Computed values

B on C's site near the interface of SiO2 on the polar faces of 4H-SiC, 1.3 Å into the 4H-SiC from interface 1, the Si face, (0001), of 4H-SiC against SiO2, at a site bonded to 4 Si by TASK (remark: one site in one model; one charge is only metastable; includes a wider rearrangement of the stack; the same calculation in HSE06 missed its lab check) -> E(+1/0) − E$_V$ in terms of the 4H-SiC valence band edge -1.73 eV